Computed values

r2SCAN gives Pb2MoO5 (C2/m) a shear modulus of 16 GPa and a modulus of elasticity of 42 GPa.
r2SCAN gives RbAlF4 (P4/mbm) a shear modulus of 36 GPa and a modulus of elasticity of 88 GPa.
r2SCAN gives RhBa₂O₄ (I4/mmm) a shear modulus of 50 GPa and a modulus of elasticity of 132 GPa.
r2SCAN+rVV10 predicts that Au₂Rb₆Se (Immm) has a shear modulus of 5 GPa and a modulus of elasticity of 13 GPa.
r2SCAN gives Bi₂Sr₂Se₅ (P3̄m1) a shear modulus of 18 GPa and a modulus of elasticity of 43 GPa.
PBEsol predicts that Au₄Ta (I4/mmm) has a shear modulus of 41 GPa and a modulus of elasticity of 115 GPa.
r2SCAN predicts that cesium hexafluorozirconate (Cs₂ZrF₆) (P3̄m1) has a shear modulus of 12 GPa and a modulus of elasticity of 32 GPa.
r2SCAN predicts that YAgTe2 (P-421m) has a shear modulus of 22 GPa and a modulus of elasticity of 57 GPa.
r2SCAN gives perovskite-type VCdO₃ a shear modulus of 86 GPa and a modulus of elasticity of 227 GPa.
r2SCAN gives BiZr₅ (Cmmm) a shear modulus of 30 GPa and a modulus of elasticity of 83 GPa.
r2SCAN predicts that Ir₅Mn₃ (Cmmm) has a shear modulus of 157 GPa and a modulus of elasticity of 389 GPa.
r2SCAN gives Nb₃ZrC₄ (R3̄m) a shear modulus of 206 GPa and a modulus of elasticity of 499 GPa.